Simulation summary

According to DFT (r2SCAN), Ba3ErMn2O9 in P63/mmc has a bulk modulus of 135 GPa.